Computed values

compound; space group; case; theory; remark; result; experiment
In5N2AsSb2; Cm, No. 8; -; DFT (LDA); -; density of states within about 0.2 eV of the Fermi level 0.122 states/eV per atom; -
InPdRuCa; F-43m, No. 216; -; DFT-PBEsol; -; "density of states within about 0.2 eV of the Fermi level 0.650 states/eV per atom; mean Fermi velocity 4.020 10⁵ m/s; shear modulus (Hill average) 47.79 GPa; Young's modulus (Hill average) 126.0 GPa; elastic constant C11 159.4 GPa; elastic constant C12 93.19 GPa"; -
Pd4VW; P4/mmm, No. 123; -; WC; -; density of states within about 0.2 eV of the Fermi level 0.888 states/eV per atom; -
ZnCuPdSc; F-43m, No. 216; -; hybrid DFT (HSE06); -; "density of states within about 0.2 eV of the Fermi level 0.430 states/eV per atom; mean Fermi velocity 7.580 10⁵ m/s; shear modulus (Hill average) 30.27 GPa; Young's modulus (Hill average) 83.23 GPa; elastic constant C11 132.1 GPa; elastic constant C12 100.0 GPa"; -
Cu2RhTa; I4/mmm, No. 139; -; HLE17; -; "density of states within about 0.2 eV of the Fermi level 0.689 states/eV per atom; mean Fermi velocity 3.512 10⁵ m/s"; -
L12 Cu3Pt; -; -; DFT-PBEsol; -; "density of states within about 0.2 eV of the Fermi level 0.497 states/eV per atom; mean Fermi velocity 5.492 10⁵ m/s"; -
PdCu2Cr; P4/mmm, No. 123; on the lattice of CrPt2Pd; hybrid DFT (HSE06); -; "density of states within about 0.2 eV of the Fermi level 0.285 states/eV per atom; spin polarisation near the Fermi level 31.27 %; largest spin moment on one atom 4.044 μB"; -
CoPdO2 delafossite; -; -; r²SCAN+rVV10; -; density of states within about 0.2 eV of the Fermi level 0.127 states/eV per atom; -
corundum V2O3; R-3c; +2% biaxial strain in the (11-20) plane, other dimensions held; DFT-PBEsol; -; "density of states within about 0.2 eV of the Fermi level 0.306 states/eV per atom; spin polarisation near the Fermi level 23.87 %; largest spin moment on one atom 0.894 μB; energy relative to the unstrained cell 13.51 meV/atom; mean in-plane stress, positive in tension 11.00 GPa"; unstrained V2O3 (R-3c): ordered moment = 1.2 μB (for V)
AlRuTa; I4mm, No. 107; -; DFT (r2SCAN); -; "density of states within about 0.2 eV of the Fermi level 0.391 states/eV per atom; mean Fermi velocity 3.435 10⁵ m/s; Drude plasma energy (mean over directions) 2.892 eV; Drude plasma energy (in the basal plane) 2.542 eV; Drude plasma energy (along c) 3.488 eV; resistivity times mean free path, ρλ (mean over directions) 24.38 10⁻¹⁶ Ω m²"; -
Al3PtLa2; R-3m, No. 166; -; optB88-vdW; -; density of states within about 0.2 eV of the Fermi level 0.544 states/eV per atom; -
Rh2TaMg; I4/mmm, No. 139; -; DFT-PBEsol; -; "density of states within about 0.2 eV of the Fermi level 0.366 states/eV per atom; mean Fermi velocity 5.388 10⁵ m/s; shear modulus (Hill average) 79.11 GPa; Young's modulus (Hill average) 210.3 GPa; elastic constant C11 279.9 GPa; elastic constant C12 149.6 GPa"; -
L21 AlCu2Ti; -; +1.6% biaxial strain in the (001) plane; HISS; -; "density of states within about 0.2 eV of the Fermi level 0.326 states/eV per atom; mean Fermi velocity 6.584 10⁵ m/s; energy relative to the unstrained cell 1.692 meV/atom; mean in-plane stress, positive in tension 1.687 GPa"; -
Ru2ZrHfP2; P-4m2, No. 115; -; hybrid DFT (HSE06); -; density of states within about 0.2 eV of the Fermi level 0.870 states/eV per atom; -
CoNiHg2; P4/mmm; -; TM; not the ground state; "density of states within about 0.2 eV of the Fermi level 0.493 states/eV per atom; mean Fermi velocity 5.361 10⁵ m/s; spin polarisation near the Fermi level -5.22 %; largest spin moment on one atom 1.597 μB"; -
ZnMnGe; P4/nmm, No. 129; -; r²SCAN+SOC; not the ground state; "density of states within about 0.2 eV of the Fermi level 0.414 states/eV per atom; largest spin moment on one atom 3.425 μB; largest orbital moment on one atom, in size 0.010 μB"; -
TiCu2Si; F-43m; -; hybrid DFT (HSE06); -; "density of states within about 0.2 eV of the Fermi level 0.455 states/eV per atom; mean Fermi velocity 4.313 10⁵ m/s"; -
PtPdSr2; R3m, No. 160; -; MS0; -; "density of states within about 0.2 eV of the Fermi level 0.686 states/eV per atom; mean Fermi velocity 2.648 10⁵ m/s"; -
Ta3Ge4Si2; C222; -; DFT-PBEsol; -; "density of states within about 0.2 eV of the Fermi level 0.355 states/eV per atom; shear modulus (Hill average) 127.3 GPa; Young's modulus (Hill average) 307.6 GPa; Poisson's ratio (Hill average) 0.208; longitudinal speed of sound in a polycrystal 5.675 km/s; transverse speed of sound in a polycrystal 3.445 km/s"; -
IrFe5; C2/m, No. 12; -; optB86b-vdW; -; "density of states within about 0.2 eV of the Fermi level 0.815 states/eV per atom; spin polarisation near the Fermi level 11.41 %; largest spin moment on one atom 2.562 μB"; -
CuPdLa2; P4/mmm, No. 123; -; optB88-vdW; -; "density of states within about 0.2 eV of the Fermi level 1.053 states/eV per atom; mean Fermi velocity 3.896 10⁵ m/s; shear modulus (Hill average) 16.13 GPa; Young's modulus (Hill average) 44.57 GPa; elastic constant C11 88.78 GPa; elastic constant C12 51.28 GPa"; -
NiSi; C2/m, No. 12; -; HSE12s; -; "density of states within about 0.2 eV of the Fermi level 0.284 states/eV per atom; mean Fermi velocity 10.79 10⁵ m/s"; -
NiMgO2; I41/amd, No. 141; +2% biaxial strain in the (001) plane, other dimensions held; DFT (LDA); not the ground state; "density of states within about 0.2 eV of the Fermi level 0.501 states/eV per atom; spin polarisation near the Fermi level 15.98 %; largest spin moment on one atom 0.793 μB"; -
Al4RhIr; C2/m, No. 12; -; HISS; -; density of states within about 0.2 eV of the Fermi level 0.132 states/eV per atom; -
Hf2CrIn; P4/mmm; +2.4% uniaxial strain along [100], other dimensions held; DFT-PBEsol; -; "density of states within about 0.2 eV of the Fermi level 0.725 states/eV per atom; mean Fermi velocity 3.185 10⁵ m/s; energy relative to the unstrained cell 6.887 meV/atom; uniaxial stress, positive in tension 4.738 GPa"; -
BiHf3; Pm-3n, No. 223; on the lattice of Nb3Bi; r²SCAN+rVV10; -; density of states within about 0.2 eV of the Fermi level 1.016 states/eV per atom; -
AlAu2; C2/m, No. 12; -; r²SCAN+SOC; -; density of states within about 0.2 eV of the Fermi level 0.240 states/eV per atom; -
Co2Nb5Ta; I4/mmm, No. 139; -; LDA (VWN); -; density of states within about 0.2 eV of the Fermi level 1.117 states/eV per atom; -
V2TaTiGe2; P4mm, No. 99; -; DFT (LDA); -; density of states within about 0.2 eV of the Fermi level 0.443 states/eV per atom; -
CdPt5P; P4/mmm; on the lattice of MgPt5P; r²SCAN+SOC; -; density of states within about 0.2 eV of the Fermi level 0.432 states/eV per atom; -
Ag2PS3; Imm2; on the lattice of Ag2AsS3; DFT-PBEsol; -; density of states within about 0.2 eV of the Fermi level 0.506 states/eV per atom; -
GaY3N; Pm-3m, No. 221; -; DFT (r2SCAN); -; "density of states within about 0.2 eV of the Fermi level 0.375 states/eV per atom; Drude plasma energy (mean over directions) 3.263 eV; resistivity times mean free path, ρλ (mean over directions) 22.30 10⁻¹⁶ Ω m²"; -